First-principles data

Ga3AlP4 (gallium aluminum phosphide) (P-43m), W substituting for Al (W(Al)), chemically ordered alloy by r2SCAN → Bader charge of the W atom (defect charge +1) 1.16 e, Bader charge of the W atom (defect charge 0) 1.03 e, Bader charge of the W atom (defect charge -1) 0.89 e